DFT (PBEsol) predicts that hexagonal Sc2GaAlO6 (P-6m2, #187) (ε_biax = -1.2% in the (0001) plane) has a hole mass (harmonic mean over directions) of 1.187 m_e, an energy relative to the unstrained cell of 3.586 meV/atom and a mean in-plane stress, positive in tension of -4.278 GPa.

DFT (PBE) gives InScGaAlSe6 (R3) (remark: doubtful) a hole mass (harmonic mean over directions) of 0.719 m_e.

DFT (PBEsol) gives rhombohedral Na3LiCl3I (R3m, #160) (ε_biax = +1% in the (0001) plane) a hole mass (harmonic mean over directions) of 0.661 m_e, an energy relative to the unstrained cell of 0.553 meV/atom and a mean in-plane stress, positive in tension of 0.427 GPa.

DFT-LDA gives tetragonal SrCaHf2O6 (I-42m, #121) (remark: doubtful) a hole mass (harmonic mean over directions) of 0.825 m_e.

DFT (PBE) predicts that 8H-SiC (P63mc) (-0.75% uniaxial strain along [11-20]) has a hole mass (harmonic mean over directions) of 0.681 m_e, an energy relative to the unstrained cell of 0.863 meV/atom and a uniaxial stress, positive in tension of -3.485 GPa. Experiment gives unstrained SiC (alpha, wurtzite, P63mc) a hole mass of 1 m_e (300 K).

DFT (PBE) predicts that orthorhombic TiGe3O8 (Immm, #71) has a hole mass (harmonic mean over directions) of 1.546 m_e.

PW91 gives an atomically thin sheet of germanium selenide (uniaxially strained by +3% along a shortest lattice vector) a hole mass (harmonic mean over directions) of 0.261 m_e, an energy relative to the unstrained cell of 3.792 meV/atom and a uniaxial stress, positive in tension of 0.936 N/m.

LAK gives tetragonal SnSrTi2O6 (P4/mmm, #123) (remark: doubtful) a hole mass (harmonic mean over directions) of 1.085 m_e.

DFT (PBEsol) predicts that orthorhombic MgMnSeTe (Pmm2, #25) has a hole mass (harmonic mean over directions) of 0.799 m_e and a largest spin moment on one atom of 4.063 μB.

DFT-LDA gives tetragonal zirconium titanate (P-4m2, #115) (remark: doubtful) a hole mass (harmonic mean over directions) of 1.505 m_e.

DFT (r2SCAN) predicts that monoclinic SnSi3O8 (C2/m, #12) (ε_biax = -1% in the (010) plane) has a hole mass (harmonic mean over directions) of 1.307 m_e, an energy relative to the unstrained cell of 3.038 meV/atom and a mean in-plane stress, positive in tension of -5.190 GPa.

DFT (r2SCAN) gives monoclinic NbVO5 (Cm, #8) (under +6.75% shear between [010] and [100]) (remark: doubtful) a hole mass (harmonic mean over directions) of 1.979 m_e.

DFT (PBE) gives tetragonal vanadium(II) fluoride (P42/mnm, #136) a hole mass (harmonic mean over directions) of 3.383 m_e and a largest spin moment on one atom of 2.699 μB.

GFN1-xTB (tight binding) predicts that an atomically thin sheet of ZrPtS2Se2 (+1.6% in-plane biaxial strain) has a hole mass (harmonic mean over directions) of 1.367 m_e, an energy relative to the unstrained cell of 3.010 meV/atom and a mean in-plane stress, positive in tension of 0.781 N/m.

DFT (PBEsol) predicts that defect chalcopyrite mercury thiogallate (under uniaxial strain of +1% in the [001] direction) has a hole mass (harmonic mean over directions) of 0.376 m_e, an energy relative to the unstrained cell of 0.210 meV/atom and a uniaxial stress, positive in tension of 0.344 GPa.

DFT (PBEsol) predicts that rhombohedral BaSrZr2O6 (R3m, #160) has a hole mass (harmonic mean over directions) of 1.248 m_e.

GLLB-SC predicts that an atomically thin sheet of ScBiSb2S6 has a hole mass (harmonic mean over directions) of 1.045 m_e.

DFT-LDA gives orthorhombic MgPb2S2Se (Immm, #71) a hole mass (harmonic mean over directions) of 0.203 m_e.

PBE+D3(BJ) gives AsSbSe3 (R3m) (remark: doubtful: the gap is so narrow that the bands may be inverted) a hole mass (harmonic mean over directions) of 0.158 m_e.

DFT (PBEsol) gives an atomically thin sheet of W3Se5Te a hole mass (harmonic mean over directions) of 0.457 m_e.

DFT (PBE) gives rhombohedral Pb2HfZrO6 (R3m, #160) (under uniaxial strain of +0.5% in the [11-20] direction) (remark: doubtful) a hole mass (harmonic mean over directions) of 0.749 m_e.

AM05 predicts that monoclinic Mg2SnSiO6 (Cm, #8) (remark: doubtful) has a hole mass (harmonic mean over directions) of 4.103 m_e.

GFN1-xTB (tight binding) gives tetragonal Ag4FCl3 (P4/mmm, #123) a hole mass (harmonic mean over directions) of 0.992 m_e.

SCAN predicts that beta-quartz germania (P6222, #180) (remark: doubtful) has a hole mass (harmonic mean over directions) of 3.409 m_e.

DFT (r2SCAN) gives Ag4V2O7 (P-3m1) a hole mass (harmonic mean over directions) of 1.754 m_e.

DFT (r2SCAN) gives monoclinic ScIn3N4 (Cm, #8) (remark: doubtful) a hole mass (harmonic mean over directions) of 0.393 m_e.

DFT (r2SCAN) gives orthorhombic Pb3ZrSn2O9 (Pmm2, #25) a hole mass (harmonic mean over directions) of 0.779 m_e.

DFT (r2SCAN) gives BiNbO4 (Cmmm) a hole mass (harmonic mean over directions) of 0.377 m_e.

PBE+D3(BJ) predicts that monoclinic Al6Te2Se3S (Cm, #8) has a hole mass (harmonic mean over directions) of 0.430 m_e.

revTPSS predicts that rutile-type zirconium dioxide (P42/mnm, #136) has a hole mass (harmonic mean over directions) of 1.923 m_e.

GLLB-SC gives trigonal MgZn2O3 (P3m1, #156) a hole mass (harmonic mean over directions) of 1.109 m_e.

DFT (PBEsol) predicts that monoclinic Ta3SbO10 (Pm, #6) (under uniaxial strain of -1.6% in the [100] direction) (remark: doubtful) has a hole mass (harmonic mean over directions) of 4.056 m_e.